DFT results

Q: What does HSE06 give for antimony at the zinc position in ordered Mg0.25Zn0.75Se in P-43m, no. 215 (ordered alloy)?
A: The minimum Sb–Se interatomic distance in charge state +3 is 2.52 angstrom, the off-centre displacement of the Sb atom at charge +3 is 0.01 angstrom, the minimum Sb–Se interatomic distance in charge state +2 is 2.64 angstrom, the off-centre displacement of the Sb atom at charge +2 is 0.00 angstrom, the minimum Sb–Se interatomic distance in charge state +1 is 2.74 angstrom and the off-centre displacement of the Sb atom at charge +1 is 0.01 angstrom.